Li3AlP2 (space group P-4m2) (temperature: 600, doping: 20) was studied in r2SCAN meta-GGA, where its ratio of best-axis to polycrystalline power factor (p-type) equals 1.35.

Within r2SCAN meta-GGA, SmSiBO5 (space group P31) is found to have an optical dielectric constant of 3.23, a lowest optical phonon frequency at Γ of 96 1/cm, a max. Gamma-point phonon frequency (incl. LO/TO splitting) of 1164 1/cm and an average polar-mode frequency ⟨ω⟩ of 184 1/cm.

Within r2SCAN meta-GGA, NaO6W2 (space group P4/m) is found to have a ρ of 7.07 g/cm3, a formation energy ΔEcp relative to the most competing phases of 22 meV/atom, an atomization energy per atom of 6.10 eV per atom and a total density of states (TDOS) at EF of 0.19 per eV per atom.

MgAl2Si2 (space group P-3m1) was studied in r2SCAN meta-GGA, where its ρ equals 2.35 g/cm3, its formation energy ΔEcp relative to the most competing phases equals 39 meV/atom, its atomization energy per atom equals 3.67 eV per atom and its total density of states (TDOS) at EF equals 0.13 per eV per atom.

YSe (space group P-6m2) was studied in r2SCAN meta-GGA, where its ρ equals 5.67 g/cm3, its atomization energy per atom equals 5.29 eV per atom and its total density of states (TDOS) at EF equals 0.249 per eV per atom.

Within strained cells' stresses (r²SCAN+rVV10), ClISn (space group Pnma) (temperature: 300, bands: hse06, carriers: holes, doping: 19) is found to have a longitudinal elastic constant supplied to AMSET of 31 GPa.

Within HSE06 hybrid DFT, Cs3K(TeO3)2 (space group P-3m1) is found to have a computed energy band gap of 4.64 eV.

CaLa4N4O (space group R3m) was studied in r²SCAN+rVV10, where its magnetization M equals 0.00 μ_B/atom.

Within r²SCAN+rVV10, Na2CN2 (space group C2/m) is found to have a ρ of 2.27 g/cm3, a formation energy ΔEcp relative to the most competing phases of -164 meV/atom and an atomization energy per atom of 4.52 eV per atom.

Experimentally, TeO2 (P41212) has a formation enthalpy of -77.1 kcal/mol (298 K). Within r²SCAN+rVV10, TeO2 (space group P21) (no spin) is found to have a formation energy of -1.10 eV per atom.

Within r²SCAN+rVV10, Au3CsTe2 (space group P-3m1) is found to have an electron density-of-states effective mass of 0.61 m₀, a smallest principal value of the conduction-band effective mass tensor of 0.22 m₀, a largest principal value of the conduction-band effective mass tensor of 0.32 m₀, an interband spacing to the next-higher band at the electron band edge of 1.04 eV, a m*_DOS,h of 4.32 m₀ and a hole effective mass in the lightest direction of 0.85 m₀.

BrErO (space group P4/nmm) was studied in r²SCAN+rVV10, where its formation energy equals -3.32 eV per atom.

Au2O16S4Sr (space group C2/c) was studied in r²SCAN, of the electrons alone, at long wavelengths, where its birefringence equals 0.403 and its refractive index n equals 1.741.

CaP2Ru2 (space group I4/mmm) was studied in DFT (PBEsol), where its direction-averaged CLTE (PBEsol, full QHA, T = 300 K) equals 12.6 ×10⁻⁶ K⁻¹ and its PBEsol thermal expansion mode cancellation ratio −α_neg/α_pos at 300 K equals 0.0 %.

Within HSE06 hybrid DFT, I2Sr (space group Fm-3m) is found to have a computed direct gap Eg^dir of 4.02 eV.

Within r²SCAN+rVV10, Ca2H2Te3 (space group R-3m) is found to have a cell volume per atom of 28.1 Å3/atom.

Within r2SCAN meta-GGA, Cs2O3Pb2 (space group R3m) is found to have a ρ of 5.83 g/cm3, a formation energy ΔEcp relative to the most competing phases of 39 meV/atom and an atomization energy per atom of 3.57 eV per atom.

IRu2Y2 (space group P63/mmc) was studied in r²SCAN+rVV10, where its cell volume per atom equals 26.0 Å3/atom.

Pd5CdP (space group P4/mmm) was studied in r2SCAN meta-GGA, where its formation energy equals -0.49 eV per atom.

Within the learned potential PET-MAD, at its own relaxed structure and not DFT's, AsNaTe2 (space group R-3m) is found to have a mean atomic volume of the MLFF-optimized structure of 28.61 Å3/atom, a formation energy from a machine learning potential at its own optimized geometries of -0.427 eV per atom and a ΔE_MLIP vs. competing phases (all phases MLIP-relaxed) of 44 meV/atom.

Within r2SCAN meta-GGA, layered perovskite F4K2Zn is found to have a magnetization M of 0.00 μ_B/atom.

O13Te5Y2 (space group P-1) was studied in r²SCAN+rVV10, where its ρ equals 5.64 g/cm3, its formation energy ΔEcp relative to the most competing phases equals 5 meV/atom and its atomization energy per atom equals 4.83 eV per atom.

Within r²SCAN+rVV10, B4Ir3Sc (space group P63/m) is found to have a formation energy of -0.63 eV per atom.

BaTlH3 (space group Pm-3m) was studied in r²SCAN+rVV10, where its magnetization M equals 0.00 μ_B/atom.